Within PBEsol (partly with r²SCAN force constants) + T-matrix and Boltzmann transport, Sb on Zn's site in ZnInGaO4 (R3m) (ordered model, charge +3, no free-carrier scattering, averaged over directions) (remark: the same calculation in r2SCAN missed its lab check on dopants that give free carriers; the defect's scattering is probably a little low; the real, disordered material conducts heat much less well) is found to have a critical defect concentration for a 10% drop in κ_L at 300 K of 2.6e+19 cm⁻³ and a critical defect concentration for a 50% drop in κ_L at 300 K of 5e+20 cm⁻³.